Computed values

Crystal & Symmetry & System & Theory & Remark & Result \\
\hline
HfO$_2$(001) (monoclinic, clean surface) & - & C atom (bonded to 2 H, C and S) of intact adsorbed EtSH, coverage 0.95 × 10¹⁴ cm⁻² & PBEsol ΔSCF on r²SCAN+rVV10 geometries & not checked against measurements; the surface is metastable, as it has a lower form; at best metastable, as a reacted form is lower & core-level C 1s binding-energy shift (relative to C bonded to 2 H, C and S in gaseous EtSH) -0.61 eV \\
pristine Rh(111) & - & C atom (bonded to 2 H, O and C) of intact adsorbed EtOH, coverage 1.01 × 10¹⁴ cm⁻² & PBEsol ΔSCF on r²SCAN+rVV10 geometries & not checked against measurements & core-level C 1s binding-energy shift (relative to C bonded to 2 H, O and C in gaseous EtOH, after adding the adsorbate-free surface's work function) -1.04 eV \\
α-cristobalite SiO2(101) with 4.9 single silanols per nm² & - & C atom (in C4H11O3Si; bonded to 3 H and C; one of 2 alike) of the adsorbed product of the step O-Si(OEt)3* + H2O → O-Si(OH)(OEt)2* + EtOH (earlier: Si(OEt)4 binds at O-H and loses OEt as EtOH), coverage 0.61 per nm² & HSE06 ΔSCF on r²SCAN+rVV10 geometries & not checked against measurements; the product may have lower forms & core-level C 1s binding-energy shift (relative to C bonded to 3 H and C in gaseous Si(OEt)4) -0.21 eV \\
pristine W(110) & - & C atom (bonded to 3 H and C; C-C 1.51 Å) of intact adsorbed acetone, coverage 0.88 × 10¹⁴ cm⁻² & RPBE ΔSCF on r²SCAN+rVV10 geometries & not checked against measurements & core-level C 1s binding-energy shift (relative to C bonded to 3 H and C in gaseous acetone, after adding the adsorbate-free surface's work function) -1.86 eV \\
pristine Mo(110) & - & C atom (in C8H13Pt; bonded to 3 H and Pt, and to 2 Mo of the surface) of the adsorbed product of the step Pt(MeCp)Me3 → Pt(MeCp)Me2* + Me*, coverage 0.89 × 10¹⁴ cm⁻² & r²SCAN ΔSCF on r²SCAN+rVV10 geometries & not checked against measurements; the product may have lower forms & C 1s CLS vs. C bonded to 3 H and Pt in gaseous (CH3C5H4)Pt(CH3)3, aligned to the vacuum level by adding the adsorbate-free slab's work function -0.79 eV; initial-state part of the C 1s shift (relative to C bonded to 3 H and Pt in gaseous Pt(MeCp)Me3, after adding the adsorbate-free surface's work function) 1.79 eV; final-state (screening) part of the C 1s shift (relative to C bonded to 3 H and Pt in gaseous Pt(MeCp)Me3, after adding the adsorbate-free surface's work function) -2.58 eV \\
4H-silicon carbide & P6$_3$mc & S$_\text{Si}$, 4H polytype, charge +2, on the Si site with 4 C at 1.88 to 1.89 Å, atom: C with 1 S at 1.80 Å and 3 Si at 1.95 to 1.96 Å, 1.8 Å from the defect & PBEsol ΔSCF on r²SCAN geometries & such values missed their lab check & C 1s core-level shift relative to the same site in the perfect crystal 2.20 eV; C 1s core-level binding energy shift relative to the average over C sites in the perfect crystal 2.17 eV \\
bare amorphous InGaZnO4 & - & C atom (bonded to 2 H and 2 C) of intact adsorbed (3-dimethylaminopropyl)dimethylindium, coverage 0.86 per nm² & HSE06 ΔSCF on r²SCAN+rVV10 geometries & not checked against measurements; one small patch, and a learned potential made the glass; partly dissociated, with a bond stretched by over 18%; at best metastable, as a reacted form is lower & core-level C 1s binding-energy shift (relative to C bonded to 2 H and 2 C in gaseous InMe2(dmp)) 0.48 eV \\
bare (0001) surface of α-Al$_2$O$_3$ & - & C atom (in C9H24HfN3; bonded to 3 H and N; one of 3 alike) of the adsorbed product of the step Hf(NEtMe)4 → Hf(NEtMe)3* + NEtMe*, coverage 0.73 × 10¹⁴ cm⁻² & PBEsol ΔSCF on r²SCAN+rVV10 geometries & not checked against measurements; the product may have lower forms & C 1s core-level shift relative to C bonded to 3 H and one N in gas-phase Hf(NEtMe)4 -0.33 eV \\
SiO2 on the polar faces of 4H-SiC & - & C atom (bonded to 3 Si at 1.78 to 1.79 Å; 0.0 Å from the defect's centre; 0.8 Å into the 4H-SiC from the interface at the C face (000-1) of 4H-SiC) at a C dangling bond (backed by three Si) (charge -1; 0.8 Å into the 4H-SiC from the interface at the C face (000-1) of 4H-SiC) in a stack & HSE06 ΔSCF & atoms' shifts narrowly missed their lab check; one small model of the interface & C 1s CLS vs. the mean BE inside defect-free 4H-SiC -2.24 eV \\
bare Si(100), with buckled dimers (p(2×2)) & - & C atom (bonded to 3 H and Si; one of 3 alike) of intact adsorbed SiMe3Cl, coverage 0.85 per nm² & PBEsol ΔSCF on r²SCAN+rVV10 geometries & not checked against measurements; at best metastable, as a reacted form is lower & ΔE$_B$(C 1s) relative to C bound to one Si and 3 H in gaseous (CH3)3SiCl -0.36 eV \\
0.25 ML O(hcp)/Ru(0001)-(2×2) & - & C atom (in C2H5; bonded to 3 H and C) of reacted RuCpEt(CO)2 (split into C7H5O2Ru (on Ru) and C2H5 (on Ru)), coverage 0.99 × 10¹⁴ cm⁻² & PBEsol ΔSCF on r²SCAN+rVV10 geometries & not checked against measurements; other products may be lower & core-level C 1s binding-energy shift (relative to C bonded to 3 H and C in gaseous RuCpEt(CO)2, after adding the adsorbate-free surface's work function) -0.66 eV \\
clean GaAs(110) slab & - & C atom (in C2H6In; bonded to 3 H and In; one of 2 alike) of reacted InMe3 (split into C2H6In (on As) and CH3 (on Ga)), coverage 0.74 × 10¹⁴ cm⁻² & r²SCAN ΔSCF on r²SCAN+rVV10 geometries & not checked against measurements; other products may be lower & C 1s XPS chemical shift vs. gas-phase In(CH3)3 (C bonded to 3 H and In) -0.77 eV; initial-state part of the C 1s shift (relative to C bonded to 3 H and In in gaseous InMe3) 1.11 eV; final-state (screening) part of the C 1s shift (relative to C bonded to 3 H and In in gaseous InMe3) -1.88 eV \\
hydroxylated h-La$_2$O$_3$(0001) with 10.0 OH nm⁻² & - & C atom (in C6H18HfN3; bonded to 3 H and N; one of 6 alike) of the adsorbed product of the step O-H* + Hf(NMe2)4 → O-Hf(NMe2)3* + HNMe2, coverage 0.83 × 10¹⁴ cm⁻² & r²SCAN ΔSCF on r²SCAN+rVV10 geometries & not checked against measurements; one of several forms of this termination; the surface is metastable, as it has a lower form; the product may have lower forms; a little less sure, as it converged slowly & C 1s binding energy shift relative to C bonded to 3 H and one N in gas-phase TDMAH -2.05 eV; screening contribution ΔE$_{scr}$ to the C 1s XPS shift from C with 3 H and one N as nearest neighbours in Hf(NMe2)4 vapour -0.98 eV \\
bare, unpassivated (001) surface of the C54 polymorph of TiSi$_2$ & - & C atom (bonded to 2 C and F) of intact adsorbed hexafluorobutadiene, coverage 0.64 × 10¹⁴ cm⁻² & r²SCAN ΔSCF on r²SCAN+rVV10 geometries & not checked against measurements; the thin slab distorts; the surface is metastable, as it has a lower form; at best metastable, as a reacted form is lower & core-level C 1s binding-energy shift (relative to C bonded to 2 C and F in gaseous C4F6, after adding the adsorbate-free surface's work function) -2.92 eV; initial-state part of the C 1s shift (relative to C bonded to 2 C and F in gaseous C4F6, after adding the adsorbate-free surface's work function) 0.07 eV; final-state (screening) part of the C 1s shift (relative to C bonded to 2 C and F in gaseous C4F6, after adding the adsorbate-free surface's work function) -2.99 eV \\
clean, distorted cubic TaN(100) surface & - & C atom (bonded to H, O and 2 C) of intact adsorbed iPrOH, coverage 0.65 × 10¹⁴ cm⁻² & PBEsol ΔSCF on r²SCAN+rVV10 geometries & not checked against measurements; the thin slab distorts; the surface is metastable, as it has a lower form; the slab is probably too thin, so it may be 0.4 eV off; the hole is probably overscreened in this small cell & core-level C 1s binding-energy shift (relative to C bonded to H, O and 2 C in gaseous iPrOH, after adding the adsorbate-free surface's work function) -1.19 eV \\
clean (10-10) surface of wurtzite ZnO & - & C atom (in C2H6N; bonded to 3 H and N; one of 4 alike) of the adsorbed product of the step Hf(NMe2)3* → Hf(NMe2)2* + NMe2* (earlier: Hf(NMe2)4 dissociates at its bond to NMe2), coverage 0.75 × 10¹⁴ cm⁻² & HSE06 ΔSCF on r²SCAN+rVV10 geometries & not checked against measurements; the product may have lower forms & C 1s binding energy shift relative to C bonded to 3 H and one N in gas-phase TDMAH -0.31 eV \\